Computed values

The etch step (*Si)GeI3 + H(g) → *Si• + GeHI3(g) (H• breaking the last Ge-Si back bond, from the Ge side) on Si(111) whose top-layer Si atoms each carry one H (1.15 nm² supercell) was studied in transition-state theory on HSE06-D3(BJ)//r²SCAN+rVV10 (remark: this method missed its lab check on barriers; semilocal DFT tends to lower or remove radicals' barriers), where its log10 of the rate in s⁻¹ at which a free site reacts over the barrier with the gas at 1 Torr, 25 °C equals 1.4, its log10 of the rate in s⁻¹ at which a free site reacts over the barrier with the gas at 1 Torr, 250 °C equals 3.1 and its log10 of the rate in s⁻¹ at which a free site reacts over the barrier with the gas at 1 Torr, 600 °C equals 4.0.